| crystal | symmetry | system | method | remark | result |
|---|---|---|---|---|---|
| (100) Ca4PtZn3 surface | Pmm2, No. 25 | outermost layer Ca2PtZn, subsurface Ca2Zn2 | r2SCAN | - | vacuum work function 2.98 eV |
| Al4GeO8 | C2/m | Ga on Ge's site | HSE06 | further charges may be stable | E(0/-1) - E_VBM 0.97 eV; E_CBM - E(0/-1) 4.98 eV |
| (001) Sr4Ti3IrO12 surface | P4/m, No. 83 | outermost layer Sr2O2, subsurface TiIrO4, from the bulk band edges | HSE06 | - | EA 1.97 eV |
| wurtzite aluminum nitride | - | Zr-vacancy pair (Zr_Al–V_N) | PBE0 | Zr_Al–v_N(+4) may not be converged; at or just beyond a band edge in HSE06 | E(+4/+3) - E_VBM 0.29 eV; E_CBM - E(+4/+3) 6.03 eV |